Simulation summary

Calculations on a (101) slab of orthorhombic perovskite barium cerate [Pnma] with DFT-r2SCAN yield a surface energy of 0.83 J m⁻². Calculations on the (10-17) surface of Hf7N [P63/mmc] with DFT-PBEsol yield a surface energy of 2.00 J m⁻². Calculations on a (0001) slab of hexagonal Ta₂Co₃Ga [P6₃/mmc] with DFT-r2SCAN yield a surface energy of 2.45 J m⁻². With DFT-r2SCAN, we obtain for the (10-1) surface of Ca3Sc8ThO16 [Pm] a surface energy of 1.31 J m⁻².